First-principles data

| Formula | Symmetry | System | Theory | Remark | Result | measured |
|---|---|---|---|---|---|---|
| ordered Ga0.75Al0.25As | Cc, monoclinic | - | GFN1-xTB (tight binding) | - | energy relative to the Pm ordering -0.339 meV atom⁻¹ | - |
| AlSbNP | P3m1 | - | WC | - | calculated VBM–CBM gap 0.0 eV | - |
| HfZrCl8 | P2 | - | PET-OMat-S+D3(BJ) (machine-learned potential) | - | lowest zone-center optical phonon frequency (negative if imaginary) 41.14 1/cm | - |
| aluminium nitride | - | ε_biax = +1% in the (0001) plane | GW (G0W0@LDA) | - | calculated Eg^dir 5.431 eV | unstrained AlN (2H, P63mc): band gap 6.2 eV (direct) |
| MnTi2SnO6 | R3, rhombohedral | +2% (0001) biaxial strain, out-of-plane dimension fixed | LDA | - | maximum spin magnetic moment on a single atom 4.717 μB | - |
| ZrPtSb2Cl2 | P2/m, monoclinic | - | r²SCAN | - | average volume per atom 26 Å³ per atom | - |
| LaLuGeI2 | - | 2D slab | PBEsol | doubtful | E_vac − E_CBM 4.3 eV | - |
| Ru7Pt3 | Amm2 | - | PET-MAD-S 1.6 (machine-learned potential) | - | lowest zone-center optical phonon frequency (negative if imaginary) 62.81 1/cm | - |
| Zn3STe2 | C222 | -1.2% biaxial strain in the (001) plane | Stillinger-Weber (force field) | - | elastic strain energy 2.543 meV atom⁻¹; average in-plane stress (σxx + σyy)/2 (tensile > 0) -1.368 GPa | - |
| VWN2 | Pmm2, orthorhombic | ε_biax = +2.4% in the (001) plane | PBEsol | - | d_max from V to its first coordination shell 2.146 Å; εzz (z normal to the (001) plane) -1.232 % | - |
| Nb2TiVSi4 | Pmm2, orthorhombic | - | r²SCAN | - | density of states within about 0.2 eV of the Fermi energy 0.425 states/eV per atom | - |
| Ge2SnSiO8 | Pm, monoclinic | - | PBEsol | - | me* 0.25 m₀ | - |